{"formula": "clean Si(100)-p(2×2) with buckled dimers", "case": "band of the symmetric C-H stretch of CH2 bonded to C and N (the lower in wavenumber of 2 such; one mode per cell) at the reacting site after the step Hf(NEtMe)4 → Hf(NEtMe)3* + NEtMe*, 1.2 nm² cell", "xc": "r2SCAN+rVV10", "remark": "the product may have lower forms", "ν̃_harm [cm-1]": 2915, "Morse-corrected vibrational frequency [cm-1]": 2781, "harmonic wavenumber ν̃ of the deuterated analogue (D instead of H) [cm-1]": 2120}